Computed values

| Compound | System | Method | Remark | Result |
|---|---|---|---|---|
| antipolar orthorhombic (Pbca) HfO2 doped with 6.25 cat.% Gd, charge-compensated by oxygen vacancies on 1.56% of the O sites | epitaxially strained to the (001) plane of the polar phase at +1% biaxial strain, in its own lowest-energy orientation, single Hf30Gd2O63 SQS | r2SCAN+rVV10 | - | unit-cell volume per cation site 33.68 Å^3; average in-plane normal stress, (σ1 + σ2)/2, tension positive 3.1 GPa |
| wurtzite AlN with Ca on 16.7% of the cation sites and Zr on 16.7% of the cation sites | (0001) film at -2% biaxial strain, one quasi-random Al32Ca8Zr8N48 cell, uniform polarization reversal through the layered hexagonal structure | r2SCAN+rVV10 | - | volume per cation site at the transition state 22.13 Å^3; c/a ratio in the transition-state geometry 1.503; calculated band gap (at the transition state) 1.77 eV |
| lithium and silicon co-doped GaN, rocksalt phase, at 12.5% and 25% of the cation sites, respectively | zero external stress, random alloy modelled by one Ga30Si12Li6N48 SQS | r2SCAN+rVV10 | - | unit-cell volume per cation site 17.88 Å^3 |
| zinc blende BeO doped with 16.7% Zn on the cation sites | zero external stress, random alloy modelled by one Be40Zn8O48 SQS | r2SCAN+rVV10 | - | unit-cell volume per cation site 15.04 Å^3 |
| Be/Ge co-substituted wurtzite AlN with cation-site fractions of 8.33% Be and 8.33% Ge | unstressed, one Al40Be4Ge4N48 SQS, uniform polarity inversion across the flat-layer hexagonal state | r2SCAN+rVV10 | - | volume per cation site at the transition state 19.28 Å^3; c/a ratio in the transition-state geometry 1.298; calculated band gap (at the transition state) 2.89 eV |
| Be/Hf co-substituted wurtzite AlN with cation-site fractions of 12.5% Be and 12.5% Hf | fully relaxed, one Al36Be6Hf6N48 SQS, lowest unconstrained polarization switching pathway found for 48 f.u. | r2SCAN+rVV10 | - | volume per cation site at the transition state 21.55 Å^3; c/a ratio in the transition-state geometry 1.585; calculated band gap (at the transition state) 2.76 eV |
| polar orthorhombic HfO2 (space group Pca2_1) with 6.25% of the cations replaced by Sr and 6.25% by W | fully relaxed, one Hf28Sr2W2O64 SQS, lowest unconstrained polarization switching pathway found for 32 f.u. | r2SCAN+rVV10 | the saddle is unconfirmed | volume per cation site at the transition state 33.99 Å^3; calculated band gap (at the transition state) 3.03 eV |
| Pca2₁ ZrO2 with 6.25% Sn on the cation sites | (111)-oriented film at -2% biaxial strain, single Zr30Sn2O64 special quasirandom structure | r2SCAN+rVV10 | - | unit-cell volume per cation site 33.07 Å^3; mean polar off-site displacement of the anion sublattice from fluorite 0.301 angstrom; average in-plane normal stress, (σ1 + σ2)/2, tension positive -8.3 GPa |
| polar orthorhombic (Pca21) Hf0.75Zr0.25O2 with Gd on 12.5% of the cation sites and compensating vacancies on 3.12% of the O sites | stress-free, one quasi-random Hf21Zr7Gd4O62 cell, uniform polarization reversal through the tetragonal structure | r2SCAN+rVV10 | 4f levels left out | volume per cation site at the transition state 34.10 Å^3; calculated band gap (at the transition state) 4.44 eV |
| In/Gd co-substituted wurtzite AlN with cation-site fractions of 16.7% In and 16.7% Gd | unstressed, one Al32In8Gd8N48 SQS, uniform polarity inversion across the flat-layer hexagonal state | r2SCAN+rVV10 | 4f levels left out | volume per cation site at the transition state 23.83 Å^3; c/a ratio in the transition-state geometry 1.310; calculated band gap (at the transition state) 1.94 eV |
| polar orthorhombic (Pca21) Hf0.5Zr0.5O2 with Sr on 3.12% of the cation sites and compensating vacancies on 1.56% of the O sites | (001) film at -1% biaxial strain, one quasi-random Zr16Hf15SrO63 cell, uniform polarization reversal with the polar and spacer layers swapping roles | r2SCAN+rVV10 | - | volume per cation site at the transition state 33.35 Å^3; calculated band gap (at the transition state) 4.28 eV |
| w-AlN with 25% of the cation sites occupied by Mg and 25% by Hf (dopants filling adjacent c-planes in sequence) | unstressed, Al24Mg12Hf12N48 simulation cell, collective (uniform) polarization switching through a layered hexagonal intermediate structure | r2SCAN+rVV10 | - | volume per cation site at the transition state 23.44 Å^3; c/a ratio in the transition-state geometry 1.360; calculated band gap (at the transition state) 2.85 eV |
| wurtzite GaN with Li on 2.08% of the cation sites and Si on 4.17% of the cation sites | stress-free, one quasi-random Ga45Si2LiN48 cell, lowest unconstrained path found for polarization reversal in 48 formula units | r2SCAN+rVV10 | - | volume per cation site at the transition state 22.86 Å^3; c/a ratio in the transition-state geometry 1.639; calculated band gap (at the transition state) 1.94 eV |
| polar o-Hf0.5Zr0.5O2 with 6.25% of the cations replaced by Lu and 1.56% of the O sites left vacant as compensation | epitaxially strained to the (111) plane of the polar phase at 0% biaxial strain, in its own lowest-energy orientation, single Hf15Zr15Lu2O63 SQS | r2SCAN+rVV10 | - | unit-cell volume per cation site 33.77 Å^3; average in-plane normal stress, (σ1 + σ2)/2, tension positive 0.2 GPa |
| Pca2₁ HfO2 with 12.5% Ce on the cation sites | biaxially strained (+2%) (111) film, single Hf28Ce4O64 SQS, coherent polarization reversal through the tetragonal structure | r2SCAN+rVV10 | - | volume per cation site at the transition state 34.65 Å^3; calculated band gap (at the transition state) 2.45 eV |
| dysprosium-doped wurtzite GaN (4.17% of cation sites) | unstressed, one Ga46Dy2N48 SQS, uniform polarity inversion across the flat-layer hexagonal state | r2SCAN+rVV10 | 4f levels left out | volume per cation site at the transition state 22.64 Å^3; c/a ratio in the transition-state geometry 1.413; calculated band gap (at the transition state) 1.81 eV |
| polar orthorhombic Hf0.5Zr0.5O2 (space group Pca2_1) with 6.25% of the cations replaced by Sr and 12.5% by Ta | mechanically free, single SQS configuration Hf13Zr13Ta4Sr2O64, uniform polarization flip, spacer layers turn polar and polar layers turn into spacers | r2SCAN+rVV10 | another path to the same state is lower | volume per cation site at the transition state 35.95 Å^3; calculated band gap (at the transition state) 4.32 eV |
| Mg/Si co-substituted wurtzite GaN with cation-site fractions of 8.33% Mg and 8.33% Si | (0001) film under 0% biaxial strain, one quasirandom Ga40Mg4Si4N48 supercell, lowest of the unconstrained polarization-reversal paths found, 48 f.u. reversed | r2SCAN+rVV10 | - | volume per cation site at the transition state 22.84 Å^3; c/a ratio in the transition-state geometry 1.656; calculated band gap (at the transition state) 2.25 eV |